DFT results

Crystal; Space group; Case; Theory; Remark; Result
Ga2InBAs4; Pm; +2.4% biaxial strain in the (001) plane; SevenNet-l3i5 (machine-learned potential); -; volume per atom 23.0 Å³/atom
monoclinic TaNb2VO10; Pm; -; TPSS; doubtful: it includes the strain energy of another functional's geometry; heat of formation -2.47 eV per atom